Computed values

DFT-r2SCAN predicts that the (221) surface of L12 Ni3Pt (Pm-3m) has a work function of 4.67 eV.
r²SCAN+rVV10 predicts that the BiZr$_{3}$Te (001) surface (P4/nmm, no. 129) has a surface formation energy of 0.22 J/m².
DFT-r2SCAN gives SrNiSn3 (I4mm) a crystal density of 6.79 g/cm^3, an energy relative to competing phases of 6 meV/atom, a crystal binding energy relative to isolated atoms of 3.65 eV per atom and a DOS at E$_{F}$ of 0.35 per eV per atom.
DFT-r2SCAN gives ordered Hf$_{0.25}$Zr$_{0.75}$ (P6$_{3}$/mmc, no. 194) a bulk modulus B$_{0}$ of 99 GPa.